When triclinic Fe4Ti2O9 (space group P-1) is calculated with r2SCAN+U, the valence-band hole effective mass at an angle of 12° to a is 8.6 m0, the hole effective mass at 15 degrees from the direction perpendicular to the ab plane is 15 m0 and the hole mass m_h at 10° off the b-axis is 45 m0.
When monoclinic NaCrGeSe3 (space group P21/m) is calculated with r2SCAN+rVV10 shifted to the HSE06 gap, the index of refraction at 32° to the a-axis for a wavelength of 589 nm is 3.06, the n (λ = 589 nm, E at 21° to c) is 3.73 and the refractive index for 589 nm light polarised parallel to the b-axis is 3.97.
When monoclinic La5S6 (space group C2/m) is calculated with r2SCAN+rVV10, the imaginary part of the interband dielectric function at 3 eV is 1.3 and the imaginary part of the interband dielectric function at 5 eV is 6.6.
When tetragonal KReO2F4 (space group P-421m) is calculated with r2SCAN+rVV10, the electron band mass is 30.00 m0.
When Co3Ni8 (space group C2/m) is calculated with DFT (r2SCAN), the bulk modulus is 221 GPa.
We ran DFT (r2SCAN) on tetragonal Ca2ScPd9 (space group P4/mmm) and found that its enthalpy of formation is -0.64 eV/atom.
When CoSc7I12 (space group R-3) is calculated with r2SCAN+rVV10, the mean Bader atomic volume of cobalt is 29.8 Å³, the mean Bader atomic volume of scandium is 12.4 Å³ and the mean Bader atomic volume of iodine is 44.2 Å³.
When monoclinic Ni2PtTe6 (space group C2/m) is calculated with r2SCAN+rVV10, the bulk modulus is 56 GPa.
When monoclinic Cd2ZrF8·6H2O (space group C2/c) is calculated with hybrid DFT (HSE06), the calculated smallest valence-to-conduction band separation at the same k-point is 6.75 eV and the calculated energy gap including spin-orbit interaction is 6.70 eV.
When monoclinic C10H6Cl4CuI2N2 (space group C2/m) is calculated with r2SCAN+rVV10, the absolute value of the spin moment μ_S at the Cu site (SOC included) is 0.61 μB.
When tetragonal Rh2AuSn2 (space group P4/mbm) is calculated with DFT (r2SCAN), the 4d orbital population per Rh atom (occupied states) is 8.5, the occupied Rh 4d band center relative to the Fermi level is -2.72 eV, the 5d orbital population per Au atom (occupied states) is 9.7, the occupied Au 5d band center relative to the Fermi level is -4.22 eV, the 5s orbital population per Sn atom (occupied states) is 1.3 and the occupied Sn 5s band center relative to the Fermi level is -8.39 eV.
When hexagonal ZrFe6Sn6 (space group P6/mmm) is calculated with DFT (r2SCAN), the reflectance at 450 nm is 48 %, the reflectance at 550 nm is 55 %, the reflectance at 633 nm is 54 % and the reflectance at 650 nm is 54 %.